Simulation summary

Within r2SCAN+rVV10, K6GaAs3 (space group P21/m, #11) is found to have an energy above the ground-state hull of 0.0 meV per atom, an atomisation energy per atom of 2.36 eV atom⁻¹ and a volumetric mass density of 2.89 g/cc.
Within r2SCAN+rVV10, Cs3Sr2CaBr9 (space group P-3m1, #164) is found to have an avg. Bader vol. (Cs) of 44.3 Å3, an avg. Bader vol. (Sr) of 18.3 Å3, an avg. Bader vol. (Ca) of 13.2 Å3 and an avg. Bader vol. (Br) of 44.8 Å3.
Sr2FeAlO5 (space group Cmc21, #36) was studied in HSE06, where its largest magnitude of the magnetisation integrated over one Fe-centred atomic sphere equals 3.84 μ_B and its largest magnitude of the magnetisation integrated over one O-centred atomic sphere equals 0.22 μ_B.
ScZrRhZn (space group P4mm, #99) was studied in r2SCAN, where its minimum scandium–rhodium bond distance d_min equals 2.82 Å, its minimum zirconium–rhodium bond distance d_min equals 2.83 Å and its minimum scandium–zinc bond distance d_min equals 2.86 Å.
BiFe2InO6 (space group R3, #146) was studied in HSE06, where its calculated band gap equals 2.79 eV.
Within r2SCAN, PrIrIn5 (space group P4/mmm, #123) is found to have a N_5d(EF) of Pr in states/(eV·Pr atom) of 0.37, a N_5d(EF) of Ir in states/(eV·Ir atom) of 0.30, a N_5s(EF) of In in states/(eV·In atom) of 0.045 and a N_5p(EF) of In in states/(eV·In atom) of 0.19.
Ho2NiSn6 (space group Cmmm) was studied in r2SCAN, where its 5p orbital population per Sn atom (occupied states) equals 2.7 and its mean energy of the filled tin 5p states measured from the Fermi level equals -3.09 eV.
Within r2SCAN, VRuIr6 (space group P4/mmm, #123) is found to have a shear modulus μ of 231 GPa, a modulus of elasticity in tension of 571 GPa, a Poisson ratio of 0.23, a volumetric mass density of 19.4 g/cc, a K of 358 GPa and an A^U of 0.22.
Zr3N4 (space group Pnma, #62) was studied in r2SCAN shifted to the HSE06 gap, where its refractive index n along [100] at λ = 589 nm equals 3.18, its real part of the refractive index for E ∥ b at 589 nm equals 3.30 and its nc(589 nm) equals 3.44. As measured, Zr3N4 (phase not stated) has a refractive index of 3.2.
ScCo2Sn (space group P63/mmc, #194) was studied in r2SCAN, where its E_form equals -0.31 eV atom⁻¹.
Within r2SCAN+U, Ba6Ni7F26 (space group Immm, #71) is found to have an energy above the ground-state hull of 0.0 meV per atom and a volumetric mass density of 5.33 g/cc.
TlMnNpTe3 (space group P21/m, #11) was studied in r2SCAN+rVV10, where its atomic volume equals 34.5 Å³ per atom.
Within r2SCAN, Sr3Ag4Al2 (space group C2/m, #12) is found to have a spectral extent of optical hyperbolicity of 0.00 eV and a mean imaginary dielectric constant ε₂ due to interband transitions at wavelengths of 800 to 2500 nm of 39.
Within HSE06, Cs3W2NCl10 (space group I4/mmm, #139) is found to have a calculated band gap of 1.16 eV.
Within r2SCAN, iron-57 Mössbauer spectra of FeNiAs6 (space group C2/m, #12) is found to have a Fe Mössbauer shift δ (w.r.t. alpha-Fe) of 0.15 mm/s, an electric quadrupole splitting at the iron nucleus of -0.27 mm/s, a Fe-site Vzz of -1.63 ×10²¹ V/m² and a η of the EFG at Fe of 0.28.
Within r2SCAN, Sc2ZrZn5 (space group I4/mmm, #139) is found to have a color coordinate L* of 77, a CIELAB red-green coordinate a* of 1, a color parameter b* of 3 and a CIELAB chroma of 3.
Within r2SCAN+U, DyMnO3 (space group P63cm) is found to have a Mn-site Vzz of -0.81 ×10²¹ V/m², a η of the EFG at Mn of 0.47, a Mn quadrupolar coupling constant CQ (absolute value) of 6.48 MHz and a highest-frequency Mn NQR line of 1.87 MHz.
RuPtGaAl (space group Pmmm, #47) was studied in r2SCAN, where its single-crystal elastic constant C44 equals 128 GPa, its single-crystal elastic constant C55 equals 97.4 GPa and its single-crystal elastic constant C66 equals 113 GPa.
Ca2CoRu3B4 (space group P-4m2) was studied in r2SCAN, where its average net Bader charge per Ca atom equals 1.45 e, its average net Bader charge per Co atom equals -0.10 e, its average net Bader charge per Ru atom equals -0.47 e and its average net Bader charge per B atom equals -0.35 e.
Within r2SCAN+rVV10, Ba4AsPBr2 (space group P2/m, #10) is found to have an E_form of -1.87 eV atom⁻¹.
Within r2SCAN, Sr2ZnGa3Ge4 (space group P-4m2) is found to have a (ρλ)_max (worst transport axis) of 192 ×10⁻¹⁶ Ω m².
Within r2SCAN, La2TiRh4Sb3 (space group P-4m2, #115) is found to have a calculated band gap of 0.00 eV.
Within r2SCAN, BaCuGaGe2 (space group I-4m2) is found to have a 4p orbital population per Ga atom (occupied states) of 2.2, a mean energy of the filled gallium 4p states measured from the Fermi level of -4.55 eV, a 4s orbital population per Ge atom (occupied states) of 1.4, a mean energy of the filled germanium 4s states measured from the Fermi level of -8.84 eV, a 4p orbital population per Ge atom (occupied states) of 3.2 and a mean energy of the filled germanium 4p states measured from the Fermi level of -3.13 eV.
Within r2SCAN, HfPt5P (space group P4/mmm, #123) is found to have a bulk modulus B of 234 GPa.